* Mn2P2S7 (C2, no. 5): r2SCAN rms vibrational amplitude of manganese along a single axis at T = 298 K 0.135 Å, rms vibrational amplitude of phosphorus along a single axis at T = 298 K 0.109 Å, rms vibrational amplitude of sulfur along a single axis at T = 298 K 0.132 Å
* K2AuI (P21/m), 197Au Mössbauer spectrum: r2SCAN+rVV10 ΔEQ(Au) 1.92 mm/s, electric field gradient (EFG) Vzz at gold nuclei 17.5 ×10²¹ V/m², electric field gradient asymmetry η at the gold nucleus 0.46
* PbI2/In2Se3-up heterobilayer: HSE06 with a spin-orbit shift calculated band gap Eg of In2Se3-up 1.504 eV, calculated band gap Eg of PbI2 2.450 eV
* interface between Er3Si5 and AlGaAs2 (110): r2SCAN with HSE06 band edges (remark: this method failed a lab check: a barrier's change between two contacts on one III–V crystal; this method failed a lab check: a barrier's change between two nitrides or other such compounds on Si or Ge; 4f levels left out) Ec − EF at the interface 1.26 eV, EF − Ev at the interface 0.48 eV